Computed values

At the HSE06 hybrid DFT level, a neutral vacancy on the hafnium sublattice in a sheet of Hf2TiSe2Te4 (27-atom cell, chemical potentials of the pure elements) (remark: doubtful: it includes the strain energy of another functional's geometry) shows a formation enthalpy of 5.5 eV. At the EV93 level, MgZn5O6 in C2/m shows a calculated band gap Eg of 1.5 eV. At the PBEsol+DMFT level, YMn2Si in R3m shows a largest paramagnetic-state d-shell local moment at long times of 0.561 μ_B and a largest unscreened (instantaneous) d-shell local moment of 2.080 μ_B. According to PET-OMat-S+D3(BJ) (machine-learned potential), InGaSSe in Cm (remark: without LO-TO splitting) has a highest phonon wavenumber at q = 0 (without LO–TO splitting) of 301 cm⁻¹.